Simulation summary

RuNbO5 (space group #14)
functional: r2SCAN+rVV10
volumetric mass density: 5.83 g cm⁻³
formation energy with respect to competing phases: 18 meV atom⁻¹
energy of cohesion: 5.94 eV/atom

Sc2AsP (space group R-3m)
functional: DFT-r2SCAN
volumetric mass density: 4.14 g cm⁻³
formation energy with respect to competing phases: 3 meV atom⁻¹
energy of cohesion: 5.22 eV/atom
DOS at the Fermi level: 0.11 per eV per atom

Ni2InSb3 (space group P-6m2)
functional: r2SCAN+rVV10
volumetric mass density: 7.90 g cm⁻³
formation energy with respect to competing phases: 238 meV atom⁻¹
energy of cohesion: 3.49 eV/atom
DOS at the Fermi level: 0.62 per eV per atom

Pb4Fe3ScO4(BO3)4 (space group #2)
functional: r2SCAN+U+rVV10
volumetric mass density: 6.28 g cm⁻³
formation energy with respect to competing phases: 5 meV atom⁻¹

Ag2SiO3 (space group #19)
functional: r2SCAN+rVV10
volumetric mass density: 6.11 g cm⁻³
formation energy with respect to competing phases: 9 meV atom⁻¹
energy of cohesion: 4.88 eV/atom
measured: density = 6070 kg/m³ (orthorhombic)

CoWBO6 (space group P4/nnc)
functional: r2SCAN+U
volumetric mass density: 5.17 g cm⁻³
formation energy with respect to competing phases: 208 meV atom⁻¹

Cr2Si (space group #59)
functional: r2SCAN+rVV10
volumetric mass density: 6.21 g cm⁻³
energy of cohesion: 4.26 eV/atom
DOS at the Fermi level: 0.592 per eV per atom

Fe2Al3Si (space group Fd-3m)
functional: DFT-r2SCAN
volumetric mass density: 4.75 g cm⁻³
formation energy with respect to competing phases: 8 meV atom⁻¹
energy of cohesion: 4.38 eV/atom
DOS at the Fermi level: 0.32 per eV per atom

CaNiSnN2 (space group P21/m)
functional: DFT-r2SCAN
volumetric mass density: 6.42 g cm⁻³
formation energy with respect to competing phases: 105 meV atom⁻¹
energy of cohesion: 4.33 eV/atom
DOS at the Fermi level: 0.21 per eV per atom

Sc2GaN3 (space group #44)
functional: DFT-r2SCAN
volumetric mass density: 4.71 g cm⁻³
formation energy with respect to competing phases: 258 meV atom⁻¹
energy of cohesion: 5.62 eV/atom

Fe2CuAuP2 (space group #6)
functional: r2SCAN+rVV10
volumetric mass density: 9.41 g cm⁻³
formation energy with respect to competing phases: 167 meV atom⁻¹
energy of cohesion: 4.32 eV/atom
DOS at the Fermi level: 0.35 per eV per atom

MnPt2AsF3 (space group #2)
functional: r2SCAN+rVV10
volumetric mass density: 8.56 g cm⁻³
formation energy with respect to competing phases: 76 meV atom⁻¹
energy of cohesion: 4.76 eV/atom
DOS at the Fermi level: 0.23 per eV per atom